{"formula": "W₃Ta₃Co₇", "sg": "#160", "xc": "PET-OMat-S (machine-learned potential)", "bulk modulus K [GPa]": 234}
{"formula": "Sr₂HfNbO₆", "sg": "#123", "xc": "GGA-PBEsol", "bulk modulus K [GPa]": 179}